Calculated properties

Sr2NF (R-3m) / r2SCAN+rVV10 / density: 4.67 g/cm³ / energy above competing phases: -67 meV/atom / cohesive energy: 4.52 eV/atom
potassium copper manganese oxide (KCuMn₂O₆) (Cmcm) / r2SCAN+U / density: 3.73 g/cm³ / energy above competing phases: -50 meV/atom
Ti₅SiAs₂ (Amm2) / r²SCAN / density: 5.54 g/cm³ / energy above competing phases: 25 meV/atom / cohesive energy: 5.15 eV/atom / states at Fermi level: 0.89 per eV per atom
intermetallic WCoGa₈ (Pm-3m) / r²SCAN / density: 7.38 g/cm³ / energy above competing phases: 51 meV/atom / cohesive energy: 3.61 eV/atom / states at Fermi level: 0.33 per eV per atom
rubidium platinum oxide (Rb₂Pt₃O₈) (C2/m) / r²SCAN / density: 6.99 g/cm³ / energy above competing phases: -2 meV/atom / cohesive energy: 4.07 eV/atom / states at Fermi level: 0.09 per eV per atom
LuSeCl (Pmmn) / r2SCAN+rVV10 / density: 5.94 g/cm³ / energy above competing phases: 7 meV/atom / cohesive energy: 5.19 eV/atom
Pb₂SeF₂ (P-3m1) / r2SCAN+rVV10 / density: 8.08 g/cm³ / energy above competing phases: 58 meV/atom / cohesive energy: 3.90 eV/atom
cobalt vanadium oxide (CoVO₃) (Cmcm) / r2SCAN+U / density: 3.72 g/cm³ / energy above competing phases: 44 meV/atom
intermetallic SrHg₃ (P6₃/mmc) / r²SCAN / density: 10.51 g/cm³ / cohesive energy: 1.26 eV/atom / states at Fermi level: 0.52 per eV per atom
Li2Ni3I2O12 (R-3) / r²SCAN / density: 5.70 g/cm³ / energy above competing phases: 123 meV/atom / cohesive energy: 3.66 eV/atom / states at Fermi level: 0.22 per eV per atom
MnGaAs2 (I-42d) / r²SCAN / density: 4.93 g/cm³ / energy above competing phases: 176 meV/atom / cohesive energy: 3.23 eV/atom / states at Fermi level: 0.21 per eV per atom
intermetallic ScTi₂Al (Cmcm) / PBE / density: 3.80 g/cm³ / energy above competing phases: 72 meV/atom / cohesive energy: 4.73 eV/atom / states at Fermi level: 1.45 per eV per atom
Sr₃Co₂O₅Cl₂ (I4/mmm) / r2SCAN+U+rVV10 / density: 4.94 g/cm³
intermetallic LaFeNi₃Cu (P-6m2) / r²SCAN / density: 8.20 g/cm³ / energy above competing phases: 53 meV/atom / cohesive energy: 4.56 eV/atom / states at Fermi level: 0.62 per eV per atom
potassium lithium chromium fluoride (K₂LiCrF₆) (Fm-3m) / r2SCAN+U / density: 3.33 g/cm³ / energy above competing phases: -51 meV/atom
iron vanadium silicide (Fe₂VSi) (Fm-3m) / PBE / density: 7.09 g/cm³ / energy above competing phases: -93 meV/atom / cohesive energy: 5.43 eV/atom / states at Fermi level: 0.61 per eV per atom
K2Cr2S5 (Fdd2) / PBE / density: 2.23 g/cm³ / energy above competing phases: 135 meV/atom / cohesive energy: 3.55 eV/atom
gold gallium chloride (AuGaCl₄) (C2/m) / rev-vdW-DF2 / density: 3.98 g/cm³ / energy above competing phases: 32 meV/atom
rubidium tin arsenide (Rb₂SnAs₂) (Ibam) / r2SCAN+rVV10 / density: 4.07 g/cm³ / energy above competing phases: -7 meV/atom / cohesive energy: 2.80 eV/atom
NdC4SeF (P1) / r2SCAN+rVV10 / density: 4.74 g/cm³
intermetallic Cs₅K₂Pb₈ (R-3m) / r²SCAN / density: 5.63 g/cm³ / energy above competing phases: 45 meV/atom / cohesive energy: 2.18 eV/atom / states at Fermi level: 0.43 per eV per atom
Ta₂NbB₃S₂ (P3m1) / r2SCAN+rVV10 / density: 8.44 g/cm³ / cohesive energy: 7.01 eV/atom / states at Fermi level: 0.16 per eV per atom
barium iridium arsenide (BaIr₂As₂) (I4/mmm) / r²SCAN / density: 10.37 g/cm³ / cohesive energy: 5.16 eV/atom / states at Fermi level: 0.537 per eV per atom
NbTeIBr₂ (P2/c) / r2SCAN+rVV10 / density: 5.25 g/cm³ / energy above competing phases: -3 meV/atom / cohesive energy: 3.53 eV/atom
Co3F14 (P-3) / r²SCAN / density: 3.15 g/cm³ / cohesive energy: 3.13 eV/atom
cesium magnesium palladium fluoride (CsMgPdF₅) (Cmcm) / r2SCAN+rVV10 / density: 5.15 g/cm³ / energy above competing phases: 100 meV/atom / cohesive energy: 4.15 eV/atom
scandium osmium oxide (ScOs₂O₆) (P4₂/mnm) / r²SCAN / density: 8.61 g/cm³ / energy above competing phases: -15 meV/atom / cohesive energy: 6.00 eV/atom / states at Fermi level: 0.23 per eV per atom
calcium lanthanum nitride (Ca₅La₂N₁₀) (C2/m) / r²SCAN / density: 4.09 g/cm³ / energy above competing phases: 81 meV/atom / cohesive energy: 4.70 eV/atom / states at Fermi level: 0.34 per eV per atom
holmium trihydroxide (Imm2) / r2SCAN+rVV10 / density: 5.62 g/cm³ / energy above competing phases: 128 meV/atom; vs observed: Ho(OH)3 (P63/m): density 6.02 g/cm³
uranium bismuth nitride (U₃BiN) (Pm-3m) / r2SCAN+rVV10 / density: 13.69 g/cm³ / energy above competing phases: 199 meV/atom / cohesive energy: 5.65 eV/atom / states at Fermi level: 1.12 per eV per atom
lanthanum thallium iodide (La₁₀Tl₃I₄) (P31m) / r²SCAN / density: 7.44 g/cm³ / energy above competing phases: 52 meV/atom / cohesive energy: 3.75 eV/atom / states at Fermi level: 0.96 per eV per atom
iron aluminum chromium oxide (FeAl₂CrO₆) (R3) / r2SCAN+U / density: 4.65 g/cm³ / energy above competing phases: 25 meV/atom